Calculated properties

formula & system & theory & remark & result \\
\hline
the reaction CH2CHCH2O* → CH2CHCH2* + O* on Ru(0001) & - & r2SCAN+rVV10//rev-vdW-DF2 & the same calculation in rev-vdW-DF2 missed its lab check & forward activation barrier from the adsorbed reactant 0.69 eV \\
HCO* → CH* + O* on Cu(111) & - & r2SCAN+rVV10//rev-vdW-DF2 & the same calculation in rev-vdW-DF2 missed its lab check & forward activation barrier from the adsorbed reactant 1.41 eV \\
the reaction HF* → F* + H* on Mo(110) precovered with 10.7 F per nm² & 1.12 nm² cell & rev-vdW-DF2 & this method missed its lab check on clean surfaces' barriers; an adsorbed state may be short-lived; the layer has a lower arrangement that the search missed; the layer rearranges into a higher form than its reference, and a lower one may exist & forward activation barrier from the adsorbed reactant 0.46 eV \\
Rh(211): C2H6* → 2 CH3* & - & rev-vdW-DF2 & this method missed its lab check & forward activation barrier from the adsorbed reactant 1.43 eV; transition-state energy relative to the gas-phase reactant 1.04 eV \\
the reaction Ti(CH3CH(CH2)CH3)Br3* → TiBr3* + CH3CH(CH2)CH3* on Al-terminated γ-TiAl(110) & - & optB88-vdW//rev-vdW-DF2 & the same calculation in rev-vdW-DF2 missed its lab check & forward activation barrier from the adsorbed reactant 0.37 eV \\
the reaction CH2CH* → CH2C* + H* on Ni-terminated δ-Ni2Si(100) (axes b < a < c) & - & optB88-vdW//rev-vdW-DF2 & the same calculation in rev-vdW-DF2 missed its lab check & forward activation barrier from the adsorbed reactant 1.01 eV \\
COOH(ads) → CO(ads) + OH(ads) on Ir(211) & - & RPBE//rev-vdW-DF2 & - & forward activation barrier from the adsorbed reactant 0.41 eV \\
the reaction MoO2Cl* → MoOCl* + O* on Si-terminated tetragonal MoSi2(112) & - & r2SCAN+rVV10//rev-vdW-DF2 & the same calculation in rev-vdW-DF2 missed its lab check; the surface itself rearranges; the saddle has no imaginary mode on a rigid slab & forward activation barrier from the adsorbed reactant 1.06 eV \\
the reaction SiCl3CH3* → SiCl2CH3* + Cl* on Si-terminated C49-TiSi2(021) (axes a < c < b) & - & optB88-vdW//rev-vdW-DF2 & the same calculation in rev-vdW-DF2 missed its lab check & forward activation barrier from the adsorbed reactant 0.76 eV; transition-state energy relative to the gas-phase reactant 0.27 eV \\
Sc(CH3C(CH2)CH3)Cl2* → ScCl2* + CH3C(CH2)CH3* on the Al/Sc-terminated Al3Sc(111) surface & - & optB88-vdW//rev-vdW-DF2 & the same calculation in rev-vdW-DF2 missed its lab check; only an estimate, as no saddle converged & forward activation barrier from the adsorbed reactant 0.53 eV \\
C2H2* dissociation to 2 CH* on the Si termination of TaSi2(10-12) & - & optB88-vdW//rev-vdW-DF2 & the same calculation in rev-vdW-DF2 missed its lab check & forward activation barrier from the adsorbed reactant 0.83 eV; transition-state energy relative to the gas-phase reactant -1.74 eV \\
bond scission in MoO(HCl)(NH)Cl2* to give MoO(NH)Cl2* and HCl* on a β-Mo2N(001) slab terminated by Mo and N atoms & - & optB88-vdW//rev-vdW-DF2 & the same calculation in rev-vdW-DF2 missed its lab check; only an estimate, as no saddle converged & forward activation barrier from the adsorbed reactant 0.21 eV \\